FeSi-type RuSi, (001) surface plane, 11.8 Å thick layer by PBE0 -> electron work function 4.73 eV
Ge by r²SCAN -> cell parameter a 5.681 Å, density 5.262 g/cm^3, mean nearest-neighbor separation 2.460 Å, mean Ge–neighbor distance (4 nearest neighbors) 2.460 Å; vs experiment: a = 5.658 Å (cubic), density = 5.35 g/cm³ (diamond cubic, given as specific gravity)
Ti$_2$ZnSi in Pmmm, (110) surface plane, 6.7 Å thick layer by GGA-PBEsol -> density of electronic states g(E) within roughly 0.2 eV on either side of the Fermi level 1.169 states/eV per atom
ordered Ga$_{0.5}$Al$_{0.5}$N in P3m1, (11$\bar{2}$0) surface plane, 6.3 Å thick layer by PET-OMat-S (machine-learned potential) -> surface energy γ 1.93 J m-2
Ga5AlN6 in R3, O substituting for N (site 4 of 4), 16.7% O by GGA-PBE -> theoretical largest E$_g$ near the Fermi energy 1.374 eV, theoretical energy of the lowest unoccupied state relative to the highest occupied state 0.000 eV
CsCl-type LaZn in Pm$\bar{3}$m, (110) surface plane, 10.6 Å thick layer by PBE+D4 -> theoretical E$_{gap}$ 0.00 eV; vs experiment: bulk LaZn (B2, Pm-3m): band gap = 0 eV (a metal, no gap)
chalcopyrite CuGaS$_2$ in I$\bar{4}$2d, (110) surface plane, 5.7 Å thick layer by revPBE+U (remark: doubtful: it includes the strain energy of another functional's geometry) -> surface energy γ 0.33 J m-2
chalcopyrite CdGeAs2 in I-42d, Sn substituting for Ge, 1 in 8 by GGA-PBEsol -> ΔE$_{sub}$ -0.06 eV
Nb$_2$C, (10-10) film, thickness of about 8 Å, with substitution of the outermost Nb by W by rSCAN -> electron work function 4.14 eV
ordered K$_{0.75}$Na$_{0.25}$Au$_2$ in P3m1 by PBE+D3 -> density of electronic states g(E) within roughly 0.4 eV on either side of the Fermi level 0.239 states/eV per atom
CaZn$_2$As$_2$ in P$\bar{3}$m1, (10$\bar{1}$1) surface plane, 12.9 Å thick layer by HSE06@PBE -> theoretical E$_{gap}$ 1.46 eV
Ga2AlP3 in P3m1, (11-20) surface, 3.8 Å film by WC -> ionization potential (IP) 5.57 eV
CoNiAg$_2$Cu$_4$ in P4/nmm by GGA-PBEsol -> V/N 12.5 Å^3/atom
Cs2CdF4 in I4/mmm by GGA-PBE -> V/N 22.3 Å^3/atom
ScGaAlN3 in I4mm, under -2% of biaxial strain in the (001) plane by GGA-PBE -> theoretical largest E$_g$ near the Fermi energy 0.757 eV, theoretical energy of the lowest unoccupied state relative to the highest occupied state 0.757 eV
Ag2Ni2Cd3Sn3 in Pm by AM05 -> density of electronic states g(E) within roughly 0.4 eV on either side of the Fermi level 0.375 states/eV per atom
Y$_2$CH$_2$ in P$\bar{3}$m1, (11$\bar{2}$0) surface plane, 3.6 Å thick layer by revPBE -> ionization potential (IP) 2.42 eV
Ga$_4$AlPSb$_4$ in Cm, neutral $\mathrm{F_{i}}$, vs. pure elements, 30 atoms/cell by PET-MAD-S 1.6 (machine-learned potential) -> formation enthalpy -3.06 eV
Au$_5$Sb in R32 by PET-OMAD-S (machine-learned potential) -> V/N 18.1 Å^3/atom
ilmenite-type LiTaO$_3$ in R$\bar{3}$, neutral $\mathrm{V_{Ta}}$, supercell of 40 atoms by GGA-PBEsol -> average outward displacement of the defect's nearest neighbors 0.304 Å, maximum change in position of a host atom 0.565 Å
Ga$_2$AlSbAs$_2$ in I$\bar{4}$m2, (100) surface plane, 6.2 Å thick layer by optB88-vdW -> electron affinity 4.85 eV
Ge3Si in P63mc, (10-10) surface, 7.0 Å film, hydrogen-capped by DFT-LDA -> electron affinity 3.77 eV
LiCu$_2$Sn in P6$_3$/mmc, (10$\bar{1}$0) surface plane, 3.6 Å thick layer by PET-MAD-S 1.6 (machine-learned potential) -> surface energy γ 1.41 J m-2
ordered Ge$_{0.5}$Si$_{4.5}$C in Pm, neutral $\mathrm{Cu_{i}}$, supercell of 24 atoms by GGA-PBE -> density of electronic states g(E) within roughly 0.4 eV on either side of the Fermi level 0.138 states/eV per atom
ordered HgTe$_{0.25}$Se$_{0.75}$ in P$\bar{4}$3m by GGA-PBEsol -> max. Γ phonon freq. (computed cell) 163.3 1/cm, mixing energy relative to HgTe and HgSe in the F$\bar{4}$3m structure 7.761 meV/atom
HfZrMo3W in R3m by GGA-PBE -> V/N 18.3 Å^3/atom
W2S3Se in P2/m by PBE0@PBE -> theoretical E$_{gap}$ 2.06 eV
IrMn in P4/mmm, (110) surface plane, 9.2 Å thick layer by MACE-MPA-0 (machine-learned potential) -> surface energy γ 2.39 J m-2
InGaPAs in Cm, (010) surface plane, 8.3 Å thick layer by PW91 -> ionization potential (IP) 5.05 eV
B20 MnGe, (001) surface plane, 7.1 Å thick layer by MACE-MPA-0 (machine-learned potential) -> surface energy γ 1.22 J m-2
Co$_2$PtSi$_6$ in P$\bar{3}$m1, (10$\bar{1}$0) surface plane, 6.6 Å thick layer by GGA-PBEsol -> mean nearest-neighbor separation 2.279 Å, film thickness measured between the outermost atomic centers 5.384 Å, minimum distance between any two atoms 2.230 Å
In$_3$GaSe$_3$S in P3m1, $\mathrm{Si_{Ga}}$, 1/4 substitution by PBE+D3(BJ) -> cell parameter a 3.939 Å, lattice parameter c 16.24 Å, mean dopant-site bond length (CN = 4) 2.448 Å, relative change in volume per atom 0.131 %